4H-carborundum in P63mc, complex of a substitutional Cl impurity at the C site and a substitutional Sc impurity at the Si site, 4H polytype, charge -1, spin 1/2, on the hexagonal site of C and the quasi-cubic site of Si, about C1 symmetry, nucleus: C with 4 Si at 1.86 to 1.90 Å, 4.37 Å from the atom with the most spin; DD-PBE0 on HSE06 geometries; ¹³C Fermi contact term a 30.1 MHz; dipolar part of the ¹³C hyperfine interaction, (A∥ − A_iso)/2 0.90 MHz; Voronoi spin population of the atom 0.013 electrons
carbon in Fd-3m, complex of substitutional B and substitutional Sn, charge 0, spin 1/2, about C3v symmetry, nucleus: C with 4 C at 1.52 to 1.54 Å, 3.62 Å from the atom with the most spin, mean of 3 alike; r²SCAN on HSE06 geometries (remark: in a test radical the isotropic part was over 25% off the all-electron value); ¹³C Fermi contact term a 16.3 MHz; dipolar part of the ¹³C hyperfine interaction, (A∥ − A_iso)/2 2.37 MHz